* rhombohedral CdGa4P4Se [R3m, No. 160], +1.8% shear deformation between [1-100] and [11-20]: CHGNet 0.3.0+D3(BJ) (machine-learned potential) E(ε) − E(0) 0.285 meV per atom, shearing stress (τ) 0.255 GPa
* rhombohedral Hg2Zn3S2Te3 [R3m, No. 160]: Stillinger-Weber (force field) lowest optical phonon frequency at Γ (imaginary shown as negative) 29.63 cm^-1
* orthorhombic MgCdSSe [Pmm2, No. 25], biaxial ε_∥ = +1.6%, (010) plane: DD-RSH-CAM calculated smallest valence-to-conduction band gap at the same k-point 3.139 eV
* monoclinic GaBrI2 [C2/m, No. 12]: OFR2 m_e* 0.69 m_0
* spinel Fe2PbO4: r2SCAN (remark: not the ground state) theoretical density 6.978 g/cc, ⟨d_NN⟩ 2.104 angstrom, cell parameter a 9.000 angstrom, ⟨d_NN⟩ (Fe site, 6-fold coordination) 2.074 angstrom
* monoclinic Cd2Hg2ZnSe5 [Cm, No. 8], (001) in-plane biaxial strain of +1.5%, no out-of-plane cell relaxation: r2SCAN lowest optical phonon frequency at Γ (imaginary shown as negative) 22.27 cm^-1
* HgNO2 [P21/c], at 6 GPa: DD-RSH-CAM+SOC calculated smallest valence-to-conduction band gap at the same k-point 2.703 eV
* rhombohedral HfSi5C6 [R3, No. 146], biaxial ε_∥ = +3%, (0001) plane: r²SCAN+D3(BJ) one-third of the trace of the high-frequency dielectric tensor 8.027, direction-averaged n(0) 2.833, refractive index difference n_e − n_o 0.051
* tetragonal Mg2Sc2Au3Zn [P-4m2, No. 115]: PBEsol elastic constant C33 128.3 GPa, elastic constant C44 61.68 GPa, Hill-averaged Poisson ratio 0.318, polycrystalline P-wave velocity 4.067 km s⁻¹, aggregate shear-wave velocity V_S 2.102 km s⁻¹, θ_D^el 268.4 K
* tetragonal MoNb2W3 [P4/mmm, No. 123]: SG4 volume per atom 16 Å³/atom
* monoclinic TiHfTaGe6 [P2, No. 3], pressure: 1.5 GPa: PBEsol density of electronic states g(E) within roughly 0.2 eV on either side of the Fermi level 0.298 states/eV per atom
* Ta2Sn [P63/mmc], on the lattice of Ta2Al: PBEsol ⟨d_NN⟩ 2.684 angstrom, ⟨d_NN⟩ (Sn site, 11-fold coordination) 2.854 angstrom